Simulation summary

At the RPBE//rev-vdW-DF2 level, HCOOH* → COOH* + H* on Ru(0001) precovered with 1.3 hfac nm⁻² (1.59 nm² cell, hfac: hexafluoroacetylacetonate) (remark: any barrier to entering the layer is left out) shows an energy of the transition state relative to the gas-phase reactant of 0.36 eV.